Calculated properties

At the r2SCAN level, Na2LiNb3Rh3In3 [Imm2] shows a Hill-averaged shear modulus GH of 59.65 GPa, a Young's modulus E in the Hill approximation of 156.1 GPa, a mixing enthalpy with respect to F-43m LiNbRhIn and F-43m NaNbRhIn of 4.602 meV atom⁻¹, a Hill-averaged Poisson ratio of 0.308, a polycrystalline longitudinal elastic wave velocity vl of 5.122 km/s and a shear sound speed (polycrystalline) of 2.696 km/s. At the MACE-MPA-0 (machine-learned potential) level, Sr3Ca3HfO8 [C2/m] shows a Hill-averaged shear modulus GH of 59.05 GPa, a Young's modulus E in the Hill approximation of 145.8 GPa, a maximum zone-centre vibrational frequency of the computational cell of 571.3 cm⁻¹, a mixing enthalpy with respect to Fm-3m Sr6HfO8 and Fm-3m Ca6HfO8 of 29.06 meV atom⁻¹, a Hill-averaged Poisson ratio of 0.235 and a polycrystalline longitudinal elastic wave velocity vl of 6.027 km/s. At the SevenNet-0 (machine-learned potential) level, Ta2CoSi2 [C2/m] shows a Hill-averaged shear modulus GH of 46.78 GPa, a Young's modulus E in the Hill approximation of 130.7 GPa, a Hill-averaged Poisson ratio of 0.398, a polycrystalline longitudinal elastic wave velocity vl of 4.941 km/s, a shear sound speed (polycrystalline) of 2.038 km/s and a ΘD (elastic) of 284.4 K. According to EAM (force field), Ni4Au2Cu3 [C2/m] has a Hill-averaged shear modulus GH of 38.11 GPa, a Young's modulus E in the Hill approximation of 102.8 GPa, a maximum zone-centre vibrational frequency of the computational cell of 242.3 cm⁻¹, a Hill-averaged Poisson ratio of 0.349, a polycrystalline longitudinal elastic wave velocity vl of 3.686 km/s and a shear sound speed (polycrystalline) of 1.774 km/s. According to SevenNet-l3i5 (machine-learned potential), SrCuO6I [P312] has a Hill-averaged shear modulus GH of 36.06 GPa, a Young's modulus E in the Hill approximation of 94.31 GPa, a C11 of 165.0 GPa, a C12 of 83.42 GPa, a C13 of 44.78 GPa and a C33 of 99.98 GPa. According to PET-MAD-S 1.6 (machine-learned potential), Pt3Cu2Al2 [R3m] has a Hill-averaged shear modulus GH of 59.39 GPa, a Young's modulus E in the Hill approximation of 158.4 GPa, a C11 of 232.8 GPa, a C12 of 120.1 GPa, a C13 of 108.4 GPa and a C33 of 291.5 GPa. At the PBEsol level, La2Pd6In [P-3m1] shows a Hill-averaged shear modulus GH of 32.72 GPa, a Young's modulus E in the Hill approximation of 89.22 GPa, a C11 of 183.7 GPa, a C12 of 82.98 GPa, a C13 of 81.86 GPa and a C33 of 133.4 GPa. According to PET-OMat-S (machine-learned potential), CoGaSn [Ima2] has a Hill-averaged shear modulus GH of 45.05 GPa, a Young's modulus E in the Hill approximation of 117.7 GPa, a maximum zone-centre vibrational frequency of the computational cell of 255.7 cm⁻¹, a Hill-averaged Poisson ratio of 0.306, a polycrystalline longitudinal elastic wave velocity vl of 4.413 km/s and a shear sound speed (polycrystalline) of 2.332 km/s.